HSE06 gives rhombohedral F$_{12}$Rb$_{6}$Th (R-3) a calculated bandgap energy of 0.0 eV.
HSE06 gives monoclinic Br$_{3}$Pb (C2/m) a calculated bandgap energy of 2.6 eV.
r2SCAN+rVV10 gives rhombohedral GaI$_{6}$Rb$_{2}$Sc (R-3) a calculated bandgap energy of 2.1 eV.
r2SCAN predicts that Rb2KHoF6 (Fm-3m) (remark: 4f levels left out) has a calculated bandgap energy of 7.0 eV.